The band of the O-H stretch of weakly hydrogen-bonded OH bonded to Si (one mode per cell) at the reacting site before the step O-H* + O-Ru(EtCp)* → (O)2Ru* + EtCpH (earlier: Ru(EtCp)(dmpd) binds at O-H and loses dmpd as Hdmpd; dmpd = 2,4-dimethylpentadienyl) on amorphous SiO2 with 4.1 OH per nm² (1.5 nm² cell) was studied in r2SCAN+rVV10 (remark: not checked against measurements; one small patch, and a learned potential made the glass), where its IR intensity per cell with the field normal to the surface equals 1.1 km/mol.